First-principles data

* the gas-phase dissociative electron attachment e⁻ + SiCl(NH2) → SiCl + NH2⁻: PBE0-D3(BJ)//ωB97X-D3(BJ) (remark: not checked against measurements) thermochemical threshold energy at 0 K 3.84 eV
* (111) surface of silicon with one H atop every top-layer Si atom, etch step (*Si)SiBr3 → *SiBr + SiBr2(g) (SiBr2 leaving), 1.15 nm² cell: ωB97M-V//r2SCAN+rVV10 (remark: r2SCAN+rVV10 missed its lab check on barriers) activation barrier 1.75 eV, reverse barrier (from the adsorbed products) 0.45 eV, overall barrier (largest rise from any state to a later one, desorption included) 1.75 eV
* gaseous SO(OH)2, name: sulfurous acid: r2SCAN-D4//ωB97X-D3(BJ) (remark: not checked against measurements) adiabatic electron affinity (the anion is in loosely held pieces) 2.00 eV, anion vertical detachment energy (the anion is in loosely held pieces) 2.20 eV
* HfSiO4 (I41/amd), Bi on Hf's site: DD-RSH-CAM (remark: a charge may not be stable; this method missed its lab check on levels) emission width at 300 K (electron capture at charge 0) 0.79 eV
* 3C-SiC:Sb (F-43m, 1.56% of C sites, [Sb] = 7.6×10²⁰ cm⁻³), periodic array of neutral dopants, at the undoped r2SCAN lattice, no spin-orbit coupling: r²SCAN (remark: not checked against measurements) band velocity relative to the undoped band's (corrected for the array's band folding, at the Fermi surface) 1.01, spectral weight kept by the unfolded band (at the Fermi surface) 85 %, share of the band on Sb (at the Fermi surface) 3.4 %, share of the band on the replaced atom before doping (at the Fermi surface) 0.4 %
* pristine α-Al2O3(0001), O atom (bonded to 2 H, and to Al of the surface) of intact adsorbed H2O, coverage 0.73 per nm²: r2SCAN on r2SCAN+rVV10 geometries Bader charge of O (ground state) -1.33 e, Bader charge of O (with the core hole, counting its charge) -1.04 e, adsorbate's gain of Bader electrons with the core hole (which overstates the charge transfer) 0.17
* InGaZnO4 (amorphous, low density, 4.75 g/cm³), Ga atom (bonded to 4 O; 3.56 Å from the defect) at interstitial H (charge +1; as a hydroxyl; nearest metals Ga at 2.4 Å, In at 2.7 Å, Zn at 2.9 Å, In at 2.9 Å and Zn at 3.2 Å): r²SCAN (remark: not checked against measurements; a learned potential made the glass; without the cell's charged background, about 0.2 eV higher per unit of positive charge; with the core hole its sign may differ) initial-state Ga 1s binding-energy shift (relative to its element's mean in the defect-free film) -0.10 eV, initial-state Ga 1s binding-energy shift (relative to the same atom without the defect) 0.05 eV
* aqueous oxidation of the Si-H bond of SiH(SiH3)2-H (a cluster model of silicon) by H2O2 with HCl, 3 further explicit waters, etchant at 1 mol/L, its parts already together, one-step oxidation: LC-ωPBE-D3(BJ)/SMD//B3LYP-D4 (remark: this method missed its lab check; the change with temperature is unreliable) log10 of the Eyring rate per bond in s⁻¹ (80 °C, 1 mol/L of preassociated etchant) -12.3